{"compound": "Au2AsPSe8", "space_group": "#5", "method": "vdW-DF2", "electron effective mass [mₑ]": 0.69}
{"compound": "Ga2AlIn2As5", "space_group": "#160", "method": "HSE", "electron effective mass [mₑ]": 0.06}
{"compound": "ZnAlInTiO6", "space_group": "#146", "method": "r²SCAN", "remark": "doubtful", "electron effective mass [mₑ]": 1.12}
{"compound": "Li2BaSbP", "space_group": "#107", "method": "r²SCAN", "remark": "doubtful: the gap is so narrow that the bands may be inverted", "electron effective mass [mₑ]": 0.40}
{"compound": "SrZrSO6", "space_group": "P312", "method": "r²SCAN", "electron effective mass [mₑ]": 0.62}
{"compound": "YScF6", "space_group": "#225", "method": "DFT-LDA", "remark": "doubtful", "electron effective mass [mₑ]": 1.70}
{"compound": "Cu2HfSe3", "space_group": "C2/m", "method": "r²SCAN", "electron effective mass [mₑ]": 0.80}
{"compound": "Li2Be2PSb", "space_group": "#99", "method": "GGA-PBEsol", "electron effective mass [mₑ]": 0.31}
{"compound": "CdMgZnTe3", "space_group": "#9", "method": "TASK", "electron effective mass [mₑ]": 0.19}
{"compound": "Ca2BrCl7", "space_group": "#1", "method": "r²SCAN", "remark": "doubtful", "electron effective mass [mₑ]": 1.28}
{"compound": "PbZn3Se2Te2", "space_group": "#8", "method": "GGA-PBEsol", "electron effective mass [mₑ]": 0.16}
{"compound": "RbScGeBr6", "space_group": "#149", "method": "r²SCAN", "remark": "doubtful", "electron effective mass [mₑ]": 9.23}
{"compound": "RbNa2H3", "space_group": "#71", "method": "GGA-PBEsol", "remark": "doubtful", "electron effective mass [mₑ]": 0.65}
{"compound": "CaBO3", "space_group": "P1", "method": "LAK", "electron effective mass [mₑ]": 1.04}
{"compound": "HgP2", "space_group": "Pna21", "method": "r²SCAN", "remark": "doubtful", "electron effective mass [mₑ]": 0.24}
{"compound": "Mg2Sc3AlO8", "space_group": "#166", "method": "GGA-PBEsol", "electron effective mass [mₑ]": 1.01}
{"compound": "CdSn4S5", "space_group": "I4", "method": "r²SCAN", "remark": "doubtful: this method may have relaxed the cell to another structure than the given one", "electron effective mass [mₑ]": 0.26}
{"compound": "Ge2O3", "space_group": "#14", "method": "GGA-PBEsol", "electron effective mass [mₑ]": 0.91}
{"compound": "Na2LiLu3S6", "space_group": "#12", "method": "GGA-PBEsol", "remark": "doubtful", "electron effective mass [mₑ]": 0.47}
{"compound": "LaAlSeS", "space_group": "#6", "method": "GGA-PBEsol", "electron effective mass [mₑ]": 0.36}
{"compound": "PdSnS3", "space_group": "#12", "method": "rVV10", "electron effective mass [mₑ]": 0.38}
{"compound": "Sn2TeSe5S", "space_group": "#8", "method": "r2SCAN+D3(BJ)", "electron effective mass [mₑ]": 0.43}
{"compound": "SrCaMgAsP", "space_group": "#36", "method": "r2SCAN+D3(BJ)-ATM", "electron effective mass [mₑ]": 0.36}
{"compound": "ZnGa2Te2Se2", "space_group": "C2", "method": "r²SCAN", "electron effective mass [mₑ]": 0.22}
{"compound": "SrSbBiO6", "space_group": "#149", "method": "LAK", "electron effective mass [mₑ]": 0.45}
{"compound": "CaBa2Br6", "space_group": "#166", "method": "DFT-LDA", "electron effective mass [mₑ]": 0.80}
{"compound": "CdZn3SnO6", "space_group": "R3m", "method": "r²SCAN", "electron effective mass [mₑ]": 0.12}
{"compound": "sodium hexafluorotitanate", "space_group": "#189", "method": "r²SCAN", "electron effective mass [mₑ]": 2.64}
{"compound": "InAl4P4Sb", "space_group": "#160", "method": "r²SCAN", "electron effective mass [mₑ]": 0.35}
{"compound": "Al5Bi2As2Sb", "space_group": "#160", "method": "HSE", "electron effective mass [mₑ]": 0.08}
{"compound": "KCdSbBrCl5", "space_group": "#1", "method": "GGA-PBEsol", "remark": "doubtful", "electron effective mass [mₑ]": 1.00}
{"compound": "HfSn2SSe5", "space_group": "#156", "method": "mBEEF", "electron effective mass [mₑ]": 0.44}